Simulation summary

With optB88-vdW//r2SCAN+rVV10, we obtain for the reaction CoCp2 → C10H9Co* + H* (by C-H scission; CoCp2 = bis(cyclopentadienyl)cobalt) at a full inhibitor layer of acetic acid (bound by AcOH → C2H3O2* + ½ H2; 7.6 per nm²) on clean Ru(0001) (1.57 nm² of surface per supercell) (remark: not checked against measurements; from a constrained structure, not a true saddle; the inhibitors move aside, over an unknown barrier) an E_TS relative to the separated reactants of 5.18 eV, a transition-state energy relative to the adsorbed state of 5.63 eV and a transition-state energy difference between the inhibited and uninhibited surfaces (inhibited − uninhibited, each at its best site) of 6.47 eV.

Calculations on the reaction Hf(MeCp)2Me2 → C14H19Hf* + H* (by C-H scission; Hf(MeCp)2Me2 = dimethylbis(methylcyclopentadienyl)hafnium) on clean Cu(111) (surface cell area 1.48 nm², p = 10 Pa) with transition-state theory on r2SCAN+rVV10 (remark: this method missed its lab check on sticking probabilities) yield a k_B T² d ln k/dT for the reaction from the adsorbed state at 250 °C of 1.12 eV, a log10 of the prefactor of the reaction from the adsorbed state in s⁻¹ at 250 °C of 12.7, a log k (base 10, k in s⁻¹) for the surface reaction from the adsorbed state at 250 °C of 1.9, a decadic logarithm of the reverse reaction rate constant, k in s⁻¹, at 250 °C of 4.8 and a lg of the reactive collision probability at the surface at 250 °C of -4.6.

With optB88-vdW//r2SCAN+rVV10, we obtain for a full inhibitor layer of CF3C2H4SH (bound by CF3C2H4SH → C3H4SF3* + ½ H2) on clean TiN(100) surface (supercell area 1.78 nm², surface density 5.6 molecules per nm²) (remark: r2SCAN+rVV10 missed its lab check on layers' densities and losses; its electronic state is in doubt; the full layer is bonded otherwise than a lone molecule) an average ΔE of reaction per molecule of -1.42 eV.

Calculations on the reaction GaCl3 → GaCl2* + Cl* at a full inhibitor layer of (dimethylamino)trimethylsilane (bound by SiMe3(NMe2) + H* → SiC3H9* + C2H7N; 2.5 per nm²), less one molecule per cell, on a-HfO2 (6.7 OH/nm²) (1.19 nm² of surface per supercell) with HSE06-D3(BJ)//r2SCAN+rVV10 (remark: not checked against measurements; one patch of a glass that a learned potential made) yield a ΔE_r for forming the adsorbed products from the non-interacting reactants of -2.30 eV.